First-principles data

## cubic Nb6BiSb [Pm-3], Sn atom occupying a Sb lattice site (Sn_Sb), 1 in 4
DFT-PBE results
remark: doubtful
density of states N(E) averaged over approximately EF ± 0.4 eV: 0.614 states/eV per atom

## BiSbSeTe2 [R3m], sheet, 1 layer
r2SCAN+D3(BJ) results
computed lowest direct bandgap: 1.134 eV

## orthorhombic ordered Hf0.5Zr0.5O2(010) surface [Pmmn], 7.1 Å film
DFT-PBEsol results
conduction band minimum below the vacuum level: 2.4 eV

## orthorhombic HfWO4(010) surface [Cmmm], 3.5 Å film
DFT-r2SCAN results
density of states N(E) averaged over approximately EF ± 0.2 eV: 0.392 states/eV per atom

## B20 RuSi(001) surface, 7.0 Å film
DFT-PBEsol results
average nearest-neighbour interatomic distance: 2.411 angstrom
slab thickness between the outermost nuclei: 5.418 angstrom
smallest interatomic separation: 2.401 angstrom

## tetragonal YNi2B2C(100) surface [I4/mmm], 7.0 Å film
DFT-r2SCAN results
γ_surf: 2.4 J/m2

## rhombohedral ordered LiTa0.5Nb0.5O3 [R3], Ti atom occupying a Nb lattice site (Ti_Nb), 1 in 4
DFT-PBEsol results
a: 5.128 angstrom
c-axis length: 13.77 angstrom
avg. dopant–NN distance (6 neighbors): 1.970 angstrom
volumetric strain based on volume per atom: -0.500 %

## tetragonal LaRu2Si2 [I4/mmm], neutral Ru vacancy (V_Ru), 25-atom cell
DFT-PBEsol results
density of states N(E) averaged over approximately EF ± 0.4 eV: 0.557 states/eV per atom

## tetragonal ordered Sn0.25Si0.25Ge0.5(110) surface [I-42d], 4.2 Å film, hydrogen-capped
DFT-PBE results
conduction band minimum below the vacuum level: 3.2 eV

## NiBr2, two-dimensional structure
DFT-r2SCAN results
largest local spin magnetic moment μ_spin: 1.543 μB

## tetragonal ordered Hf1.5Zr0.5CN [I4/mmm], neutral Hf vacancy (V_Hf) (next to 2 C and 4 N), 32-atom cell, from the pure elements
DFT-r2SCAN results
formation energy E_f: 4.5 eV

## CoWP [Pnma], (010) surface, 3.7 Å film
BLYP results
WF: 3.9 eV